First-principles data

DFT (LDA) run on cubic ZrC, +3% (110) biaxial strain finished: lowest ω_opt(Γ) (< 0 if imaginary) = 369.5 cm^-1
evGW0@r2SCAN run on ordered In0.25Ga0.5Al0.25Sb (No. 156) finished: computed Eg = 0.73 eV
hybrid DFT (HSE06) run on ordered Ta1.5Nb2.5Pt (No. 38) finished: density of electronic states g(E) within roughly 0.4 eV on either side of the Fermi level = 0.846 states/eV per atom, maximum phonon frequency at Γ (simulation cell) = 239.6 cm^-1
SevenNet-l3i5 (machine-learned potential) run on SrAs3 (C2/m) finished: maximum phonon frequency at Γ (simulation cell) = 217.4 cm^-1
PBEsol+D3(BJ) run on ordered In0.75Al0.25As0.5Sb0.5 (No. 35) finished: E_f = -0.06 eV per atom
WC run on IrPTe (No. 198) (remark: doubtful: it includes the strain energy of another functional's geometry) finished: E_f = -0.52 eV per atom
BLYP run on Pd3FeAg2 (No. 123) finished: magnetic moment = 0.63 μB/atom
GW (G0W0@r2SCAN) run on Li2YAlSeS3 (No. 6), in the Li2YScSeS3 lattice finished: computed Eg = 2.73 eV
DFT-PBEsol run on In2AlN3 (No. 164), +2.4% (0001) biaxial strain finished: computed smallest direct gap = 1.021 eV
hybrid DFT (HSE06) run on TlCdRhF6 (No. 149) finished: E_f = -2.03 eV per atom
DFT (r2SCAN) run on Y3Sc2InN6 (No. 12) finished: unit-cell edge length a = 10.57 Å, b lattice parameter = 4.761 Å, length of lattice vector c = 6.683 Å, mass per unit volume = 5.780 g/cm3, average nearest-neighbour interatomic distance = 2.296 Å, lattice angle β of the conventional cell = 108.4 °
PBE0 run on K2TiF4Cl2 (C2/m) finished: computed Eg = 5.72 eV